Calculated properties

Y5BTe4 (I4, tetragonal) by r²SCAN+rVV10 => formation energy -1.38 eV per atom
K2ZrP2O8 (P-3, trigonal) by DFT-r2SCAN => formation energy -2.82 eV per atom
PtPdCa2H6 (Fm-3m, cubic) by DFT-r2SCAN => formation energy -0.60 eV per atom
BaSrCuS3 (Cmcm) by r²SCAN+rVV10 => formation energy -1.65 eV per atom
GaHg2LiS4 (I-42m, tetragonal) by DFT-r2SCAN => formation energy -0.70 eV per atom
CaPt4In (F-43m) by DFT-r2SCAN => formation energy -0.73 eV per atom
Ni2O5S (I4_1/amd, tetragonal) by r²SCAN+U => formation energy -1.38 eV per atom
FeLiNa3H6 (R-3m, rhombohedral) by DFT-r2SCAN => formation energy -0.26 eV per atom
Ga4Pd3Y2 (Cmce, orthorhombic) by DFT-r2SCAN => formation energy -0.80 eV per atom
AuPd5Y2 (I4/mmm, tetragonal) by DFT-r2SCAN => formation energy -0.90 eV per atom
Tl3Pb2NbS6 (C2/m) by r²SCAN+rVV10 => formation energy -0.73 eV per atom
InNaGe2O6 pyroxene by DFT-r2SCAN => formation energy -1.91 eV per atom
KAg2Br4 (C2/c) by r²SCAN+rVV10 => formation energy -0.78 eV per atom
CuC2O2N2H10Cl2 (P-1, triclinic) by r²SCAN+rVV10 => formation energy -0.35 eV per atom
CuSr2GeSi2 (Fmmm, orthorhombic) by DFT-r2SCAN => formation energy -0.57 eV per atom
Sn3Cu4Ca2Ge (P-4m2, tetragonal) by DFT-r2SCAN => formation energy -0.30 eV per atom